Simulation summary

Calculations on AgInOS (space group P3m1) with MACE-MPA-0 (machine-learned potential) (remark: without LO-TO splitting) yield a highest zone-center phonon frequency of 324 cm-1.
Calculations on Cr<sub>2</sub>Te<sub>2</sub>O<sub>7</sub> (space group Imma) with PBE+U yield a lattice constant a of 7.465 Å, a lattice constant b of 10.27 Å and a lattice constant c of 7.361 Å.
Calculations on Pt<sub>2</sub>CoNi (space group P2/m) with SevenNet-l3i5 (machine-learned potential) yield a bulk modulus of 246 GPa.
Calculations on VMoS<sub>2</sub>Se<sub>2</sub> (space group P-6m2) with PBE+D3(BJ) yield a lattice constant a of 3.207 Å, a lattice constant c of 12.26 Å, a density of 5.612 g/cm³, a mean distance to the nearest neighbour of 2.436 Å, a shortest distance from Se to its first shell of neighbours of 2.461 Å and a longest distance from Se to its first shell of neighbours of 2.461 Å.
Calculations on Si<sub>3</sub>Ge<sub>2</sub>Sn (space group Imm2) (-1.6% uniaxial strain parallel to [100]) with PBE0 (remark: doubtful: the step to a band edge, which was taken from another method's bands, may not hold here) yield a calculated band gap of 1.51 eV.
Calculations on SnHfO<sub>3</sub> (space group R-3) ((0001) in-plane biaxial strain of -3%) with rev-vdW-DF2 yield a volume of 16.8 Å³/atom.
Calculations on ordered Hf<sub>0.5</sub>Ti<sub>0.5</sub>Si<sub>0.5</sub>Ge<sub>0.5</sub> (space group Pmm2) (at 6 GPa) with PBE yield a density of states within about 0.2 eV of the Fermi level of 0.517 states/eV per atom.
With Stillinger-Weber (force field), we obtain for HgCdSeTe (space group Pmm2) (-1.5% biaxial strain in the (010) plane) an energy relative to the unstrained cell of 3.598 meV/atom and a mean in-plane stress, positive in tension of -1.256 GPa.
Calculations on antiperovskite Sc<sub>3</sub>SnC with PBEsol yield a density of states within about 0.2 eV of the Fermi level of 0.486 states/eV per atom, a shear modulus (Hill average) of 87.56 GPa, a Young's modulus (Hill average) of 207.3 GPa, an elastic constant C11 of 242.3 GPa, an elastic constant C12 of 42.75 GPa and an elastic constant C44 of 80.25 GPa.
With PBE, we obtain for W<sub>3</sub>Mo<sub>4</sub> (space group Fmmm) ((001) in-plane biaxial strain of +1.6%) a lattice constant a of 3.224 Å, a lattice constant b of 4.561 Å, a lattice constant c of 30.95 Å, a density of 13.65 g/cm³, a mean distance to the nearest neighbour of 2.732 Å and a shortest distance from W to its first shell of neighbours of 2.737 Å.
With PET-OMat-S (machine-learned potential), we obtain for GaTaC<sub>2</sub> (space group P6<sub>3</sub>mc) an elastic constant C44 of 56.50 GPa, a Poisson's ratio (Hill average) of 0.327, a longitudinal speed of sound in a polycrystal of 5.246 km/s, a transverse speed of sound in a polycrystal of 2.659 km/s and an elastic Debye temperature of 372.0 K.
Calculations on defect chalcopyrite HgGa<sub>2</sub>Te<sub>4</sub> with r2SCAN+rVV10 yield a formation energy of -0.34 eV/atom.
Calculations on ordered Sn<sub>0.125</sub>Si<sub>0.375</sub>Ge<sub>0.5</sub> (space group Cm) (ordered Cm structure with 38% unlike-atom pairs) with GFN1-xTB (tight binding) yield a volume of 24.1 Å³/atom.
With PET-MAD-S 1.6 (machine-learned potential), we obtain for Ga<sub>4</sub>Br<sub>7</sub> (space group R-3m) a lowest optical phonon at the zone centre (negative if imaginary) of -32.41 cm⁻¹.
Calculations on TiPtSi (space group F-43m) ((001) in-plane biaxial strain of -1.6%) with PBE0 yield a calculated smallest direct gap of 3.229 eV.
With PBEsol, we obtain for RuFeS<sub>4</sub> (space group P2/m) ((010) in-plane biaxial strain of +0.5%) an energy relative to the unstrained cell of 0.703 meV/atom and a mean in-plane stress, positive in tension of 1.763 GPa.